single Ir adatom at a B-type step on Ir(111) with Ru in every other edge site by transition-state theory on PBEsol (remark: the same calculation in r2SCAN+rVV10 missed its lab check on barriers; the added element's arrangement is assumed) => ledge-diffusion hop rate per path along the step bottom at 25 °C 8.4e-05 s⁻¹, ledge-diffusion hop rate per path along the step bottom at 100 °C 0.14 s⁻¹, ledge-diffusion hop rate per path along the step bottom at 250 °C 710 s⁻¹, ledge-diffusion hop rate per path along the step bottom at 400 °C 79000 s⁻¹
Al(CH3CH(CH3)O)(C2H5)2* → Al(C2H5)2* + CH3CH(CH3)O* on the Al-terminated γ-TiAl(110) surface by harmonic transition-state theory on r2SCAN+rVV10//rev-vdW-DF2 (remark: the same calculation in rev-vdW-DF2 missed its lab check on barriers; the slab's lower magnetic state isn't used; a reactant or product has no intact minimum) => log10(k_1/s⁻¹), forward step, T = 200 °C 3.7, log10(k_1/s⁻¹), forward step, T = 300 °C 5.3, log10(k_1/s⁻¹), forward step, T = 400 °C 6.5, log10 γ at 300 °C, γ = reaction probability per gas-surface collision 0.0
MoSi2(110) surface step Si3H8(a) → SiH3SiH2SiH2(a) + H(a) (tetragonal phase, Mo/Si-terminated) by harmonic transition-state theory on optB88-vdW//rev-vdW-DF2 (remark: the same calculation in rev-vdW-DF2 missed its lab check on barriers; it probably has a faster way to split) => log10 γ at 300 °C, γ = reaction probability per gas-surface collision 0.0
wurtzite polymorph of GaN with As substituting for 8.33 of every 100 anions, stress-free conditions, Ga48N44As4 computational cell, 48 formula units reversing polarization by the lowest-barrier unconstrained path located by r2SCAN meta-GGA (remark: not checked against measurements) => energy barrier for polarization reversal 113.0 meV per formula unit
otherwise uncovered (001) face of silicon in its 2×1 reconstruction, band of the bend of GeH bonded to three Si (4 modes per cell) at the reacting site before the step H* + H* → H2(g) (at neighbouring atoms of two dimers in one row (Ge-H and Ge-H)), A_cell = 2.4 nm² by r2SCAN+rVV10 => mean harmonic wavenumber weighted by IR intensity 567 cm⁻¹, harmonic wavenumber after deuteration (H → D) 404 cm⁻¹
Pd(acac)2 adsorbate on a clean Cu(111) slab, molecular adsorption, coverage 0.67 nm⁻² by r2SCAN+rVV10 (remark: this method missed its lab check) => adsorption energy E_ads (negative = exothermic) -1.98 eV
Ge DB backed by three O atoms near the Ge(001)/GeO2 interface, 3.7 Å into the amorphous GeO2 from interface 2, total charge 0, reaction: Ge-H → bare Ge + H on a nearby anion by r2SCAN + transition-state theory with a kT/h prefactor (remark: one path at one site in one model; not checked against measurements) => common logarithm of the forward rate coefficient in s⁻¹, with zero-point correction, at 125 °C 0.8, common logarithm of the forward rate coefficient in s⁻¹, with zero-point correction, at 400 °C 6.0
dissociative ionization of gas-phase FeCl2(CO)4 by electron impact to give FeCl(CO)4⁺ + Cl + 2e⁻ by B2GP-PLYP-D3(BJ)//ωB97X-D3(BJ) (remark: not checked against measurements; a ground state's spin is unsure) => thermodynamic energy threshold E_thr at 0 K 10.63 eV